| Crystal | Space group | Case | Method | Remark | Result |
|---|---|---|---|---|---|
| VRu2Cd | Fm-3m | P = 10 GPa | r2SCAN | - | N(E) within ~0.2 eV of EF 1.006 states/eV per atom; average electron speed at the Fermi level 2.898 10⁵ m/s |
| SnMoS4 | Cm | on the lattice of SnMoSe4 | r2SCAN | - | N(E) within ~0.2 eV of EF 0.296 states/eV per atom |
| Hf4InB2P | P-6m2 | - | r2SCAN | - | N(E) within ~0.2 eV of EF 0.469 states/eV per atom |
| Ga5N2Sb3 | R3m | - | r2SCAN | - | N(E) within ~0.2 eV of EF 0.162 states/eV per atom |
| MnAlPb | I4mm | - | HISS | doubtful: it relaxed to a cell whose proportions differ from the given one's by over 8% | N(E) within ~0.2 eV of EF 0.358 states/eV per atom; near-EF spin polarization 4.04 %; maximum spin magnetic moment on a single atom 4.438 Bohr magnetons |
| La2AuSi | Amm2 | - | HSE06 | - | N(E) within ~0.2 eV of EF 0.668 states/eV per atom; average electron speed at the Fermi level 3.084 10⁵ m/s |
| Ta2CuAs4 | P-4m2 | - | TASK | - | N(E) within ~0.2 eV of EF 0.320 states/eV per atom |
| SrPd2SiAs | I4mm | - | SG4 | - | N(E) within ~0.2 eV of EF 0.473 states/eV per atom |
| CaCd2Ag2 | I4/mmm | in the unit cell of CaAu2Ag2 | WC | - | N(E) within ~0.2 eV of EF 0.461 states/eV per atom |
| TiTe3 | P21/m | - | rVV10 | - | N(E) within ~0.2 eV of EF 0.393 states/eV per atom |
| Ti3In | P4/mmm | - | LDA | - | N(E) within ~0.2 eV of EF 1.639 states/eV per atom; average electron speed at the Fermi level 1.979 10⁵ m/s |
| CaAg2Sn3 | P6/mmm | - | PBEsol | - | N(E) within ~0.2 eV of EF 0.405 states/eV per atom; polycrystalline shear modulus in the Voigt-Reuss-Hill approximation 7.98 GPa; Hill Young's modulus EH 22.88 GPa; C11 61.64 GPa; C12 53.99 GPa; C13 43.41 GPa |
| TaNi3Al2 | P4/mmm | - | revTPSS | - | N(E) within ~0.2 eV of EF 0.663 states/eV per atom |
| La2Sc2AlN5 | R3m | - | PBEsol | - | N(E) within ~0.2 eV of EF 0.113 states/eV per atom |
| Au2In2CuSb | R3m | - | r2SCAN+SOC | - | N(E) within ~0.2 eV of EF 0.351 states/eV per atom |
| Hf3Si2 | P4/mbm | (001) plane strained biaxially by -1% | MS-PBEl | - | N(E) within ~0.2 eV of EF 0.680 states/eV per atom; total energy per atom referenced to zero strain 3.128 meV per atom; average in-plane stress (tensile positive) -2.865 GPa |
| W3MoAl2C2 | P3m1 | - | optB88-vdW | - | N(E) within ~0.2 eV of EF 0.604 states/eV per atom |
| In2GaTe2Se | P-3m1 | (11-20) plane strained biaxially by +1.5% | optPBE-vdW | doubtful | N(E) within ~0.2 eV of EF 0.469 states/eV per atom |
| TaRh2Zn | I4/mmm | - | WC | - | N(E) within ~0.2 eV of EF 0.317 states/eV per atom; average electron speed at the Fermi level 6.302 10⁵ m/s |
| In3AlTe6 | R3 | - | HSE06 | - | N(E) within ~0.2 eV of EF 0.087 states/eV per atom |
| Zr2CuAs4 | P-4m2 | - | LDA | - | N(E) within ~0.2 eV of EF 0.257 states/eV per atom |
| Nb8Pd | I4/mmm | - | r2SCAN+SOC | - | N(E) within ~0.2 eV of EF 0.842 states/eV per atom |
| TiMo2NbC4 | Pmm2 | - | LDA | - | N(E) within ~0.2 eV of EF 0.414 states/eV per atom |
| Y2Al2Se | R-3m | on the lattice of Y2Ga2Se | HSE12 | - | N(E) within ~0.2 eV of EF 0.237 states/eV per atom |
| GeSi5C2 | Pmm2 | - | LDA | - | N(E) within ~0.2 eV of EF 0.107 states/eV per atom |
| Ti2Mo3WC3 | P3m1 | - | HSE12s+SOC | - | N(E) within ~0.2 eV of EF 0.413 states/eV per atom |
| Ti3RePd2 | P4/mmm | in the unit cell of Ti3ReNi2 | LDA | - | N(E) within ~0.2 eV of EF 0.950 states/eV per atom |
| TiCu3 | P4/mmm | - | BEEF-vdW | - | N(E) within ~0.2 eV of EF 0.760 states/eV per atom; average electron speed at the Fermi level 4.016 10⁵ m/s; polycrystalline shear modulus in the Voigt-Reuss-Hill approximation 34.85 GPa; Hill Young's modulus EH 95.01 GPa; C11 135.6 GPa; C12 95.94 GPa |
| AgAuCuSbTe4 | P222 | on the lattice of AgAuCuVTe4 | HISS | - | N(E) within ~0.2 eV of EF 0.476 states/eV per atom |
| Ba2PdLi | R3m | - | PBEsol | - | N(E) within ~0.2 eV of EF 0.984 states/eV per atom; average electron speed at the Fermi level 2.660 10⁵ m/s |
| DyAg3Ga2 | P6/mmm | on the lattice of DyCu3Ga2 | PBEsol+SOC | doubtful | N(E) within ~0.2 eV of EF 1.296 states/eV per atom |
| Al4Sb3As | R-3m | at 4.5 GPa | r2SCAN+SOC | - | N(E) within ~0.2 eV of EF 0.375 states/eV per atom |